| Formula | Space group | Case | Theory | Remark | CBM effective mass [m₀] |
|---|---|---|---|---|---|
| AlInCdO$_4$ | - | two-dimensional structure | TPSS | - | 0.21 |
| alpha-LiAlO2 | R-3m | +0.75% biaxial strain in the (0001) plane | PBEsol+D3(BJ) | - | 0.51 |
| Ti$_3$HfO$_8$ | Pmmm | - | DFT (PBEsol) | doubtful | 0.91 |
| SnSiO4 | C2 | at 3 GPa | DFT-LDA | - | 0.52 |
| tantala | Cmmm | +3% uniaxial strain along [100] | DFT (PBEsol) | doubtful | 0.39 |
| SiCO4 | P63mc | - | DFT (PBEsol) | - | 0.63 |
| lithium scandate | P4$_1$2$_1$2 | - | DFT (PBEsol) | - | 0.61 |
| Ga$_2$In$_2$P$_3$As | Pm | - | DFT (PBE) | - | 0.06 |
| AlIn$_2$Y$_2$N$_5$ | R$\bar{3}$m | +3% biaxial strain in the (0001) plane, other dimensions held | DFT (PBEsol) | - | 0.15 |
| Zn$_2$Hg$_3$BeTe$_6$ | Cm | - | DFT (PBEsol) | doubtful: the gap is so narrow that the bands may be inverted | 0.03 |
| HfSiO4 | Cmmm | - | DFT (PBE) | - | 0.52 |
| ZrTi2S6 | P-3m1 | on the lattice of ZrSn2S6 | r2SCAN meta-GGA | - | 0.53 |